First-principles data

Compound & Space group & System & Theory & Remark & Result & experiment \\
\hline
Sc2ZnSnO6 & R3 & - & DFT (PBEsol) & - & lattice constant a 5.305 Å; lattice constant c 14.25 Å & - \\
ordered Zr$_{0.5}$Ti$_{0.5}$Si(100) surface & P2$_1$/m & d$_{slab}$ = 15.4 Å & optB86b-vdW & doubtful: it includes the strain energy of another functional's geometry & surface energy 2.1 J/m2 & - \\
AlGa3PAs2Sb & P1 & neutral P interstitial, 32-atom cell & r²SCAN+D3(BJ)-ATM & - & net spin moment of the cell 1 μB; largest spin moment on one atom 0.216 μB & - \\
Ge1 N8 Si3 Sn2 & Imm2 & Al incorporated on the Si sublattice (4-fold site), site fraction 1/6 & DFT (PBE) & - & substitution energy 0.0 eV & - \\
Ni3Sn4 & C2/m & (001) surface, 10.2 Å film & DFT (PBE) & - & density of states within about 0.2 eV of the Fermi level 0.598 states/eV per atom & - \\
B1 Co1 W1(001) surface & Pnma & d$_{slab}$ = 9.8 Å & DFT (PBEsol) & - & density of states within about 0.2 eV of the Fermi level 0.651 states/eV per atom & - \\
Cs2SnI6 & Fm-3m & (111) surface, 20.9 Å film & SevenNet-l3i5+D3(BJ) (machine-learned potential) & - & surface energy 0.1 J/m2 & - \\
Cd2 Mg1 Te3(11-20) surface & P3m1 & d$_{slab}$ = 7.0 Å & HSE06@PBE & - & ionization energy 5.9 eV & - \\
K & Im-3m & (001) surface, 7.8 Å film & DFT (PBEsol) & doubtful & mean distance to the nearest neighbour 4.530 Å; shortest distance between two atoms 4.530 Å & - \\
FeCo7 & P-6m2 & - & DFT (PBE) & doubtful: it includes the strain energy of another functional's geometry & formation energy 0.0 eV/atom & - \\
phenacite-type germanium(IV) nitride(0001) surface & - & d$_{slab}$ = 7.7 Å & PET-MAD-S 1.6+D3(BJ) (machine-learned potential) & - & surface energy 2.5 J/m2 & - \\
Fe1 S1 Te1(010) surface & Pmn2$_1$ & d$_{slab}$ = 4.9 Å & MACE-MPA-0 (machine-learned potential) & - & surface energy 0.6 J/m2 & - \\
Cu5 Ni1 & C2/m & - & DFT (PBE) & - & lattice constant a 8.046 Å; lattice constant b 3.630 Å; lattice constant c 5.104 Å; density 8.817 g/cm³; mean distance to the nearest neighbour 2.540 Å; β of the conventional cell 108.0 ° & - \\
As1 Tl1(110) surface & F-43m & d$_{slab}$ = 11.2 Å & MACE-MPA-0 (machine-learned potential) & - & surface energy 0.3 J/m2 & - \\
TiNbRu4Al2 & R-3m & (11-20) surface, 4.3 Å film & DFT (r2SCAN) & - & density of states within about 0.2 eV of the Fermi level 0.795 states/eV per atom & - \\
Sr1 Te3 Ti1 & P6$_3$/mmc & - & DFT (PBE) & - & density of states within about 0.4 eV of the Fermi level 0.516 states/eV per atom & - \\
ordered Ga$_{0.25}$In$_{0.75}$N & P-43m & Mg incorporated on the Ga sublattice, site fraction 1/4 & DFT (PBE) & - & calculated gap between filled and empty levels 0.000 eV & - \\
BaMn2Sb2 & I4/mmm & La substituting for Ba, 1 in 5 & DFT (PBEsol) & - & substitution energy 0.5 eV & - \\
ZrSnHf2Si4O16 & Immm & - & DFT (r2SCAN) & - & bulk modulus 261 GPa & - \\
Co5 In2 N2 Ti1 & I4/mmm & - & DFT (PBEsol) & - & volume 12 Å³/atom & - \\
Bi1 Na1 S1 Se1(100) surface & Pmn2$_1$ & d$_{slab}$ = 4.2 Å & PBE0@PBE & - & calculated smallest direct gap 2.859 eV & - \\
thortveitite-type indium disilicate & - & neutral O vacancy (site 2 of 3), 33 atoms per supercell, pure elements as reference & DFT (PBE) & doubtful & formation energy 5.1 eV & - \\
ordered Sn$_{0.2}$Si$_{0.8}$C & I-4m2 & - & DFT (PBE) & - & volume 12 Å³/atom & - \\
NaCrS2 & P-3m1 & (11-20) surface, 7.0 Å film & DFT (LDA) & - & calculated band gap 0.0 eV & - \\
Zn2AsI & P3m1 & (11-20) surface, 8.3 Å film & HSE06@PBE & - & electron affinity 3.2 eV & - \\
Al2 N1 P1 & R3m & - & DFT (r2SCAN) & doubtful: it includes the strain energy of another functional's geometry & formation energy -0.8 eV/atom & - \\
sinoite (disilicon dinitride oxide) & - & (110)-oriented surface, d$_{slab}$ = 9.4 Å & MACE-MPA-0 (machine-learned potential) & - & surface energy 1.8 J/m2 & - \\
TiOCl & Pmmn & - & rVV10 & - & density of states within about 0.2 eV of the Fermi level 0.572 states/eV per atom & - \\
zinc-blende cadmium sulphide & - & - & HSE06@PBE & - & calculated band gap 2.0 eV & band gap 2.42 eV (sphalerite, 298 K) \\
cotunnite-type thorium(IV) sulfide(001) surface & - & d$_{slab}$ = 17.1 Å & r²SCAN+D3(BJ) & - & ionization energy 5.3 eV & - \\
Al1 As3 Ga1 In1(010) surface & Cm & d$_{slab}$ = 4.1 Å & DFT (PBEsol) & - & surface energy 0.6 J/m2 & - \\
Nb1 Si4 Ti1(110) surface & F222 & d$_{slab}$ = 8.3 Å & DFT (PBEsol) & - & density of states within about 0.2 eV of the Fermi level 0.476 states/eV per atom & - \\